Simulation summary

We ran GGA-PBEsol on a neutral Ni antisite on the Co site (next to 6 Co, 1 Mo, 2 Ni and 3 Ti) in rhombohedral Ti2MoCo6Ni3 [#160] (supercell size: 36 atoms) and found that its electronic density of states near the Fermi level (within about 0.4 eV) is 0.948 states/eV per atom, its spin polarization near EF is -4.11 % and its maximum local spin moment is 0.134 μB.
When tetragonal Co3Pd [#123] is calculated with r2SCAN+rVV10, the electronic density of states near the Fermi level (within about 0.4 eV) is 0.791 states/eV per atom, the spin polarization near EF is -64.43 % and the maximum local spin moment is 2.086 μB.